Calculated properties

According to r²SCAN, orthorhombic Pb4AuRb3 in Pmmn, No. 59 (remark: without LO-TO splitting) has a top optical phonon of 127 cm⁻¹.

According to r2SCAN+rVV10, orthorhombic ordered In0.2Al0.8Sb in Imm2, No. 44 (remark: without LO-TO splitting) has a top optical phonon of 325 cm⁻¹.

According to r²SCAN, Sr2P2S6 in P21/c (remark: without LO-TO splitting) has a top optical phonon of 612 cm⁻¹.

At the r²SCAN level, MgTa2O6 in Pmn21 (remark: without LO-TO splitting) shows a top optical phonon of 930 cm⁻¹.

At the r²SCAN level, orthorhombic Y2SiO4S in Pbcm, No. 57 (remark: without LO-TO splitting) shows a top optical phonon of 994 cm⁻¹.

At the r²SCAN level, tetragonal Ni2Zr9P4 in P4/mbm, No. 127 (remark: without LO-TO splitting) shows a top optical phonon of 351 cm⁻¹.

At the r2SCAN+rVV10 level, monoclinic CrPSeS3 in C2/m, No. 12 (remark: without LO-TO splitting) shows a top optical phonon of 585 cm⁻¹.

According to r²SCAN, Ba2WO5 in Pnma (remark: without LO-TO splitting) has a top optical phonon of 842 cm⁻¹.

According to r²SCAN, cubic PtCeBa2O6 in Fm-3m, No. 225 (remark: without LO-TO splitting) has a top optical phonon of 722 cm⁻¹.

According to r²SCAN, monoclinic AlGa2MnS6 in C2/c, No. 15 (remark: without LO-TO splitting) has a top optical phonon of 399 cm⁻¹.

According to r2SCAN+rVV10, orthorhombic InMnBa2S5 in Cmc21, No. 36 (remark: has imaginary modes; without LO-TO splitting) has a top optical phonon of 360 cm⁻¹.

According to r²SCAN, orthorhombic ScCuSrS3 in Cmcm, No. 63 (remark: without LO-TO splitting) has a top optical phonon of 318 cm⁻¹.

At the r2SCAN+rVV10 level, trigonal Mo2WS6 in P3m1, No. 156 (remark: without LO-TO splitting) shows a top optical phonon of 473 cm⁻¹.

According to r²SCAN, orthorhombic InAuGeS3 in Cmcm, No. 63 (remark: has imaginary modes; without LO-TO splitting) has a top optical phonon of 345 cm⁻¹.

At the r²SCAN level, monoclinic Cu6La6O17 in C2/m, No. 12 (remark: has imaginary modes; without LO-TO splitting) shows a top optical phonon of 681 cm⁻¹.

According to r2SCAN+U, triclinic CrZnLa2O6 in P-1, No. 2 (remark: without LO-TO splitting) has a top optical phonon of 708 cm⁻¹.

According to r²SCAN, D022 Al3Ta (remark: without LO-TO splitting) has a top optical phonon of 369 cm⁻¹.

At the r2SCAN+rVV10 level, hexagonal Sc2SbTe in P63/mmc, No. 194 (remark: without LO-TO splitting) shows a top optical phonon of 233 cm⁻¹.

According to r²SCAN, tetragonal PdRuTi2Sb2 in I-42d, No. 122 (remark: without LO-TO splitting) has a top optical phonon of 263 cm⁻¹.

According to r2SCAN+rVV10, hexagonal ZnKAs in P-6m2, No. 187 (remark: without LO-TO splitting) has a top optical phonon of 248 cm⁻¹.

According to r²SCAN, Cs2HgF4 in I4/mmm (remark: without LO-TO splitting) has a top optical phonon of 341 cm⁻¹.

At the r2SCAN+U level, Ba2V3O8(OH) in P21/m (remark: without LO-TO splitting) shows a top optical phonon of 3301 cm⁻¹.

According to r²SCAN, Na2PdH4 in I4/mmm (remark: without LO-TO splitting) has a top optical phonon of 1912 cm⁻¹.

According to r2SCAN+U, Ca2Cr2O7 in P-1 (remark: without LO-TO splitting) has a top optical phonon of 923 cm⁻¹.

According to r2SCAN+U, monoclinic SrFe2S4O12 in P2/m, No. 10 (remark: without LO-TO splitting) has a top optical phonon of 1072 cm⁻¹.

At the r2SCAN+rVV10 level, rhombohedral Ga2MgSe2S2 in R-3m, No. 166 (remark: without LO-TO splitting) shows a top optical phonon of 461 cm⁻¹.

According to r²SCAN, monoclinic V3Se4 in C2/m, No. 12 (remark: without LO-TO splitting) has a top optical phonon of 286 cm⁻¹.

According to r²SCAN, triclinic Ga4Ba3O9 in P-1, No. 2 (remark: without LO-TO splitting) has a top optical phonon of 753 cm⁻¹.

According to r²SCAN, monoclinic Al2CaSi2O8 in P21, No. 4 (remark: without LO-TO splitting) has a top optical phonon of 1120 cm⁻¹.

According to PBEsol+U, triclinic InAg3F8 in P1, No. 1 (remark: without LO-TO splitting) has a top optical phonon of 478 cm⁻¹.

At the r²SCAN level, rhombohedral BaHf4P6O24 in R-3, No. 148 (remark: without LO-TO splitting) shows a top optical phonon of 1228 cm⁻¹.

At the r2SCAN+U level, orthorhombic Mn4La2Ba2O11 in Cmmm, No. 65 (remark: without LO-TO splitting) shows a top optical phonon of 623 cm⁻¹.